## Cu5Zn4Al (P4/mmm)
r2SCAN+SOC results
remark: doubtful: it includes the strain energy of another functional's geometry
formation energy from the elements: -0.1 eV atom⁻¹

## rhombohedral TiHfN$_2$ (R$\bar{3}$m), at 6 GPa
r2SCAN results
density of states N(E) averaged over approximately E$_F$ ± 0.2 eV: 0.378 states/eV per atom
avg. Fermi velocity v$_F$: 6.653 10⁵ m/s

## tetragonal LuInOSe$_2$ (P4/nmm)
r2SCAN results
remark: doubtful
hole effective mass (harmonic mean over directions): 0.822 m_0

## tetragonal AgYTe$_2$ (I$\bar{4}$2d)
TM results
theoretical minimum direct energy gap: 1.853 eV